Relaxed structures from a DFT study of P on B's site at the P core of the 30° Shockley partial in BP (F-43m)

They can include metastable forms and reference structures, such as a clean host or a free molecule. Learned potentials proposed many of the starting structures, and made any amorphous part.

The defect in the dipole's cell (B287P289, charge -2), relaxed in r2SCAN:
576
Lattice="17.1489 -15.7539 0.7958 16.2748 15.7539 -0.6512 0 0 12.8304" pbc="T T T"
P 10 7.534 -0.267
B 11.872 8.186 -0.171
B 22.993 8.189 -0.181
P 13.757 4.895 -0.125
P 19.332 4.909 -0.088
B 15.614 5.553 -0.096
B 21.17 5.572 -0.124
P 15.601 7.519 -0.102
P 21.153 7.524 -0.127
B 17.455 8.172 -0.09
P 17.462 10.135 -0.062
P 11.889 10.163 -0.145
B 13.765 10.805 -0.079
B 19.312 10.787 -0.071
P 17.541 2.286 -0.03
B 19.374 2.949 -0.048
P 13.811 12.772 -0.01
P 19.331 12.751 -0.007
B 15.683 13.428 0.021
B 21.471 -2.278 0.204
P 10.327 -0.481 0.167
B 10.387 -2.412 0.271
B 8.578 -5.032 0.413
B 25.288 -4.862 0.438
P 8.578 -3.122 0.433
P 25.291 -2.858 0.399
P 6.718 -5.63 0.493
B 4.889 -2.347 0.614
B 27.208 -2.251 0.725
P 4.903 -0.348 0.776
B 3.131 0.332 0.826
P 32.957 -0.338 0.938
B 31.144 0.334 0.976
P 3.351 2.308 0.97
B 5.254 2.953 1.039
P 27.365 -0.282 1.09
P 5.3 4.923 1.1
B 27.599 3.024 1.234
B 7.184 5.552 1.233
P 27.621 4.965 1.266
B 9.066 8.212 1.304
P 9.123 2.21 1.381
P 25.768 2.397 1.413
P 10.948 4.887 1.393
B 23.934 5.608 1.381
P 12.805 7.525 1.449
P 23.925 7.547 1.394
B 10.982 2.909 1.452
B 22.14 2.968 1.502
P 16.552 4.9 1.518
P 22.104 4.926 1.467
B 12.813 5.551 1.459
B 18.399 5.557 1.515
P 18.381 7.516 1.51
B 14.67 8.176 1.497
B 20.227 8.17 1.489
P 14.684 10.144 1.527
P 20.227 10.123 1.514
B 20.406 0.334 1.632
P 14.749 2.277 1.553
P 20.315 2.297 1.556
B 16.596 2.938 1.559
B 16.545 10.797 1.552
P 16.582 12.763 1.617
B 18.434 13.423 1.62
P 13.015 -0.356 1.681
P 18.577 -0.33 1.659
P 24.076 -0.272 1.661
B 9.344 0.251 1.705
B 14.851 0.313 1.654
P 14.965 -13.436 1.761
B 16.822 -12.774 1.755
P 16.869 -10.811 1.812
B 18.73 -10.156 1.827
P 18.748 -8.189 1.849
P 15.028 -5.577 1.838
B 16.872 -4.918 1.822
P 16.829 -2.955 1.77
B 13.119 -2.32 1.789
B 18.67 -2.295 1.765
P 7.595 -0.577 1.764
B 13.189 -10.144 1.863
P 13.197 -8.192 1.883
B 15.042 -7.536 1.851
B 20.61 -7.535 1.884
P 20.604 -5.564 1.866
B 11.335 -4.965 1.91
B 22.463 -4.897 1.92
P 11.304 -3.017 1.872
P 22.431 -2.926 1.854
B 24.283 -2.229 1.914
P 24.35 -8.209 2.011
B 9.502 -7.569 1.985
P 9.498 -5.632 2.002
B 7.642 -2.469 2.047
B 25.762 0.538 1.986
P 26.229 -5.55 2.083
B 5.792 -4.987 2.122
B 28.113 -4.922 2.243
P 5.798 -3.044 2.169
P 28.15 -2.949 2.316
B 30.052 -2.315 2.397
P 2.236 -0.342 2.406
B 0.428 0.33 2.439
B 5.959 0.295 2.364
P 30.239 -0.335 2.566
B 28.462 0.338 2.639
P 6.197 2.259 2.641
P 28.512 2.333 2.782
B 8.124 2.858 2.906
P 8.126 4.865 2.875
B 26.701 5.615 2.893
P 9.999 7.536 2.94
B 24.839 3.116 2.98
P 24.841 5.016 2.98
B 9.999 5.546 2.965
B 11.871 8.187 3.038
B 23.001 8.179 3.026
P 11.95 2.264 3.107
P 23.056 2.336 3.11
B 13.803 2.934 3.134
P 13.759 4.9 3.083
P 19.336 4.907 3.118
B 15.616 5.556 3.112
B 21.176 5.569 3.083
P 15.602 7.521 3.105
P 21.157 7.523 3.08
B 17.457 8.174 3.117
P 17.466 10.138 3.145
P 11.887 10.165 3.065
B 13.761 10.805 3.133
B 19.318 10.792 3.135
B 23.091 0.357 3.21
P 17.545 2.286 3.175
B 19.381 2.947 3.156
P 13.803 12.773 3.204
P 19.349 12.757 3.194
B 15.674 13.428 3.236
P 15.807 -0.338 3.267
P 21.307 -0.314 3.269
B 12.07 0.303 3.276
B 17.64 0.323 3.252
P 17.72 -13.44 3.35
B 14.073 -12.764 3.392
B 19.592 -12.776 3.375
P 14.104 -10.805 3.446
P 19.649 -10.811 3.433
B 15.953 -10.152 3.427
P 15.966 -8.19 3.449
B 17.818 -7.535 3.449
P 17.808 -5.571 3.434
B 14.1 -4.928 3.444
B 19.659 -4.914 3.45
P 14.058 -2.966 3.392
P 19.617 -2.949 3.393
B 15.891 -2.302 3.361
B 21.46 -2.277 3.413
P 10.239 -0.387 3.35
B 21.523 -10.164 3.487
P 21.546 -8.189 3.503
B 12.275 -7.548 3.503
P 12.265 -5.599 3.497
B 10.359 -2.348 3.467
P 10.432 -8.204 3.564
B 23.416 -7.533 3.584
P 23.419 -5.546 3.555
B 8.564 -4.979 3.626
B 25.293 -4.867 3.642
P 8.549 -3.029 3.643
P 25.303 -2.87 3.6
P 6.72 -5.627 3.701
B 4.925 -2.348 3.816
B 27.231 -2.264 3.915
P 5.03 -0.366 3.947
B 25.797 0.533 3.873
B 3.212 0.323 4.002
P 27.473 -0.297 4.189
P 32.929 -0.338 4.174
B 31.114 0.333 4.215
P 3.367 2.305 4.17
B 5.263 2.948 4.237
P 5.306 4.922 4.301
B 27.614 3.03 4.413
B 7.187 5.556 4.436
P 25.792 2.391 4.479
P 27.626 4.968 4.467
B 9.065 8.217 4.512
P 9.111 2.229 4.608
P 10.949 4.895 4.603
B 23.934 5.612 4.615
P 23.926 7.551 4.619
B 10.982 2.921 4.665
B 22.137 2.97 4.719
P 16.557 4.905 4.724
P 22.103 4.929 4.683
B 12.816 5.556 4.667
B 18.403 5.56 4.721
P 12.808 7.527 4.656
P 18.385 7.519 4.716
B 14.673 8.178 4.704
B 20.23 8.173 4.696
P 14.688 10.145 4.733
P 20.23 10.127 4.722
P 24.178 -0.267 4.757
P 14.763 2.284 4.759
P 20.313 2.298 4.77
B 16.605 2.942 4.765
B 16.55 10.798 4.758
P 16.59 12.764 4.82
B 18.447 13.424 4.821
P 13.051 -0.346 4.874
P 18.576 -0.33 4.878
B 9.269 0.278 4.948
B 14.874 0.32 4.852
B 20.395 0.334 4.858
P 14.958 -13.436 4.977
B 16.816 -12.773 4.969
P 16.866 -10.809 5.022
B 18.727 -10.153 5.036
P 15.03 -5.577 5.045
B 16.873 -4.918 5.029
P 16.831 -2.956 4.977
B 13.128 -2.311 4.989
B 18.67 -2.295 4.974
B 13.192 -10.143 5.068
P 13.199 -8.193 5.091
P 18.748 -8.186 5.057
B 15.043 -7.535 5.058
B 20.61 -7.53 5.092
P 20.606 -5.559 5.073
B 11.333 -4.947 5.104
B 22.468 -4.891 5.124
P 11.304 -2.987 5.059
P 22.441 -2.916 5.056
B 24.305 -2.222 5.105
P 24.35 -8.206 5.216
B 9.504 -7.567 5.185
P 9.501 -5.629 5.193
P 26.226 -5.546 5.293
B 5.796 -4.982 5.33
B 7.629 -2.427 5.3
P 5.801 -3.039 5.385
B 28.107 -4.915 5.455
P 28.14 -2.939 5.533
B 30.035 -2.309 5.612
P 2.277 -0.342 5.59
B 0.464 0.33 5.629
B 5.911 0.314 5.583
P 7.624 -0.526 5.665
P 30.15 -0.325 5.802
B 28.309 0.361 5.877
P 6.189 2.275 5.853
P 28.466 2.338 5.995
B 8.126 2.892 6.121
P 8.125 4.885 6.082
B 26.706 5.608 6.101
P 10.001 7.542 6.147
B 24.901 2.965 6.18
P 24.873 4.938 6.183
B 10.001 5.557 6.173
B 11.873 8.191 6.244
B 22.998 8.196 6.233
P 11.97 2.279 6.308
P 23.081 2.317 6.312
B 13.819 2.945 6.34
P 13.768 4.908 6.291
P 19.336 4.912 6.326
B 15.623 5.561 6.319
B 21.173 5.575 6.291
P 15.606 7.525 6.313
P 21.158 7.53 6.288
B 17.461 8.177 6.325
P 11.89 10.166 6.27
B 13.766 10.807 6.336
B 19.32 10.793 6.343
B 23.225 0.361 6.393
P 17.547 2.289 6.382
B 19.379 2.951 6.364
P 17.468 10.14 6.353
P 13.811 12.773 6.405
P 19.346 12.757 6.402
B 15.684 13.429 6.438
P 10.348 -0.365 6.526
P 15.823 -0.336 6.468
P 21.377 -0.316 6.458
B 12.146 0.317 6.463
B 17.641 0.324 6.456
P 17.731 -13.439 6.553
B 14.05 -12.77 6.604
B 19.601 -12.777 6.576
P 19.652 -10.811 6.636
B 15.948 -10.154 6.636
P 17.809 -5.569 6.641
B 14.1 -4.925 6.649
P 14.062 -2.964 6.597
P 19.622 -2.945 6.599
B 15.896 -2.3 6.567
B 21.472 -2.278 6.618
P 14.096 -10.808 6.655
B 21.525 -10.165 6.691
P 15.965 -8.19 6.657
P 21.546 -8.188 6.708
B 12.272 -7.543 6.706
B 17.818 -7.534 6.657
P 12.261 -5.589 6.699
B 19.662 -4.911 6.658
B 10.382 -2.342 6.67
P 10.427 -8.197 6.774
B 23.415 -7.526 6.788
P 23.417 -5.541 6.761
B 8.586 -5.015 6.822
P 8.588 -3.099 6.829
P 25.29 -2.857 6.814
P 6.727 -5.62 6.907
B 25.288 -4.859 6.851
B 4.912 -2.342 7.021
B 27.207 -2.251 7.14
P 4.97 -0.347 7.157
B 3.179 0.332 7.223
P 32.956 -0.337 7.356
B 31.143 0.334 7.395
P 3.362 2.311 7.38
B 5.262 2.957 7.448
P 27.363 -0.281 7.506
P 5.304 4.93 7.509
B 27.599 3.025 7.65
B 7.181 5.58 7.635
P 27.621 4.966 7.682
B 9.066 8.221 7.717
P 9.146 2.267 7.793
P 25.767 2.398 7.829
P 10.961 4.911 7.806
B 23.936 5.614 7.796
P 23.928 7.556 7.81
B 11.007 2.945 7.866
B 22.141 2.971 7.917
P 16.562 4.908 7.932
P 22.106 4.93 7.883
B 12.824 5.567 7.873
B 18.406 5.564 7.929
P 12.811 7.535 7.863
P 18.389 7.524 7.925
B 14.676 8.183 7.912
B 20.235 8.18 7.904
P 14.688 10.149 7.941
P 20.238 10.135 7.929
B 14.911 0.322 8.05
B 20.408 0.335 8.047
P 14.772 2.287 7.965
P 20.317 2.299 7.971
B 16.611 2.946 7.973
B 16.55 10.801 7.966
P 16.591 12.767 8.029
B 18.448 13.425 8.031
P 7.711 -0.515 8.089
P 13.106 -0.341 8.068
P 18.581 -0.33 8.073
P 24.075 -0.272 8.077
B 9.431 0.32 8.081
P 14.965 -13.436 8.177
B 16.821 -12.773 8.171
P 16.868 -10.809 8.228
B 18.729 -10.155 8.242
B 16.874 -4.917 8.237
P 16.832 -2.954 8.184
B 13.141 -2.307 8.197
B 18.673 -2.294 8.18
B 13.189 -10.143 8.278
P 13.197 -8.19 8.297
P 18.748 -8.188 8.264
B 15.042 -7.534 8.265
B 20.61 -7.533 8.299
P 15.03 -5.575 8.252
P 20.604 -5.563 8.281
B 11.339 -4.944 8.313
B 22.463 -4.897 8.334
P 11.315 -2.987 8.266
P 22.43 -2.925 8.269
B 24.282 -2.229 8.33
P 24.347 -8.193 8.419
B 9.502 -7.551 8.403
P 9.5 -5.603 8.419
B 7.665 -2.41 8.429
B 25.761 0.538 8.402
P 26.23 -5.545 8.497
B 5.807 -4.969 8.534
P 5.824 -3.021 8.577
B 28.113 -4.919 8.658
P 28.151 -2.947 8.732
B 6.042 0.305 8.736
B 30.052 -2.313 8.812
P 2.266 -0.341 8.809
B 0.447 0.33 8.847
P 30.238 -0.334 8.981
P 6.212 2.272 9.043
B 28.461 0.339 9.055
P 28.512 2.333 9.198
B 8.117 2.934 9.282
P 8.124 4.911 9.268
B 26.7 5.62 9.307
B 24.839 3.118 9.396
P 24.841 5.019 9.395
B 10.004 5.565 9.374
P 10.003 7.547 9.353
B 23.007 8.195 9.442
P 11.982 2.28 9.509
P 23.055 2.337 9.526
B 13.823 2.949 9.545
P 13.771 4.911 9.496
P 19.339 4.911 9.534
B 15.624 5.563 9.526
B 21.179 5.575 9.498
P 15.607 7.526 9.52
P 21.162 7.533 9.495
B 11.874 8.194 9.452
B 17.461 8.179 9.532
P 11.889 10.17 9.48
B 13.764 10.808 9.547
B 19.323 10.796 9.549
P 10.472 -0.367 9.575
B 12.22 0.332 9.64
B 23.09 0.357 9.627
P 17.55 2.288 9.592
B 19.384 2.949 9.573
P 17.471 10.143 9.559
P 13.807 12.775 9.618
P 19.359 12.76 9.607
B 15.679 13.43 9.649
P 15.82 -0.337 9.684
P 21.304 -0.314 9.687
B 17.647 0.324 9.671
P 17.725 -13.439 9.762
B 14.072 -12.763 9.807
B 19.598 -12.777 9.786
P 19.651 -10.811 9.846
B 15.953 -10.15 9.842
P 14.066 -2.966 9.805
P 19.616 -2.949 9.81
B 15.898 -2.301 9.777
B 21.46 -2.277 9.83
P 14.104 -10.803 9.861
B 21.524 -10.163 9.899
P 15.966 -8.189 9.864
P 21.546 -8.188 9.918
B 12.274 -7.54 9.914
B 17.818 -7.534 9.864
P 12.266 -5.59 9.906
P 17.807 -5.57 9.85
B 14.103 -4.925 9.858
B 19.659 -4.914 9.866
B 10.402 -2.315 9.869
P 10.431 -8.196 9.979
B 23.416 -7.53 9.998
P 23.419 -5.545 9.971
B 8.569 -4.92 10.046
P 25.303 -2.87 10.016
P 6.729 -5.604 10.118
B 25.293 -4.866 10.057
P 8.557 -2.935 10.069
B 4.941 -2.347 10.227
B 27.231 -2.264 10.33
P 5.079 -0.369 10.344
B 25.796 0.533 10.289
B 3.246 0.32 10.403
P 27.473 -0.296 10.605
P 32.938 -0.337 10.582
B 31.119 0.333 10.625
P 3.374 2.303 10.579
B 5.266 2.949 10.646
P 5.308 4.923 10.713
B 27.613 3.03 10.827
B 7.186 5.561 10.847
P 9.081 2.364 10.943
P 25.791 2.391 10.894
P 27.626 4.969 10.88
B 9.066 8.216 10.928
P 10.951 4.901 11.01
B 23.934 5.614 11.029
P 23.927 7.555 11.033
B 10.987 2.925 11.064
B 22.136 2.971 11.135
P 16.557 4.904 11.139
P 22.103 4.93 11.099
B 12.819 5.558 11.079
B 18.402 5.56 11.136
P 12.809 7.529 11.07
P 18.383 7.518 11.132
B 14.674 8.178 11.119
B 20.228 8.172 11.111
P 14.688 10.145 11.148
P 20.227 10.126 11.138
P 24.178 -0.267 11.173
P 9.116 0.198 11.167
P 14.761 2.281 11.174
P 20.312 2.298 11.187
B 16.604 2.941 11.182
B 16.55 10.798 11.172
P 16.592 12.764 11.233
B 18.45 13.423 11.234
P 13.06 -0.353 11.286
P 18.57 -0.33 11.3
B 14.878 0.317 11.274
B 20.391 0.334 11.278
P 14.96 -13.436 11.39
B 16.819 -12.773 11.382
P 16.867 -10.809 11.436
B 16.872 -4.918 11.447
P 16.828 -2.955 11.395
B 13.136 -2.316 11.404
B 18.668 -2.295 11.392
B 18.729 -10.154 11.451
B 13.192 -10.141 11.482
P 13.198 -8.189 11.505
P 18.748 -8.187 11.472
B 15.042 -7.534 11.474
B 20.611 -7.532 11.508
P 15.029 -5.576 11.462
P 20.606 -5.56 11.489
B 11.338 -4.948 11.517
B 22.469 -4.893 11.541
P 11.316 -2.993 11.471
P 22.441 -2.917 11.473
B 24.305 -2.222 11.521
P 24.349 -8.204 11.633
B 9.502 -7.558 11.597
P 9.5 -5.614 11.605
P 26.227 -5.546 11.709
B 5.79 -4.985 11.748
P 5.789 -3.044 11.811
B 7.604 -2.41 11.77
B 28.108 -4.915 11.871
P 28.141 -2.939 11.949
B 30.037 -2.308 12.026
P 2.285 -0.343 11.997
B 0.469 0.329 12.035
B 5.833 0.322 12.043
P 30.154 -0.324 12.214
B 28.311 0.362 12.291
P 6.167 2.271 12.27
P 7.452 -0.558 12.38
P 28.467 2.338 12.409
B 8.106 2.869 12.529
P 8.12 4.872 12.496
B 26.706 5.607 12.513
B 24.9 2.965 12.594
P 24.873 4.937 12.596
B 9.998 5.543 12.587
P 11.939 2.253 12.716
P 23.08 2.317 12.727
B 23.225 0.361 12.809
B 13.797 2.926 12.75
P 15.799 -0.339 12.899
P 21.376 -0.316 12.875
B 12.1 0.286 12.866
B 17.625 0.322 12.882
P 17.733 -13.44 12.965
B 14.051 -12.77 13.017
B 19.604 -12.78 12.989
P 14.056 -2.968 13.018
P 19.621 -2.946 13.015
B 15.888 -2.303 12.987
P 14.096 -10.807 13.069
P 19.654 -10.813 13.051
B 15.949 -10.154 13.051
B 21.527 -10.168 13.106
P 15.965 -8.191 13.072
P 21.547 -8.191 13.125
B 12.272 -7.545 13.123
B 17.818 -7.535 13.072
P 12.26 -5.593 13.116
P 17.808 -5.57 13.057
B 14.097 -4.927 13.068
B 19.661 -4.912 13.073
P 10.426 -8.199 13.184
B 23.416 -7.534 13.208
P 23.418 -5.545 13.18
